First-principles data

[r2SCAN meta-GGA] Mg3Y3IrPt2 (#157), neutral Mg vacancy, 27-atom cell, from the pure elements: formation energy E_f = 1.69 eV
[HSE06 hybrid DFT] Na2HOBr (#11), neutral Li interstitial, 30-atom cell, from the pure elements (remark: doubtful: it includes the strain energy of another functional's geometry): formation energy E_f = 1.59 eV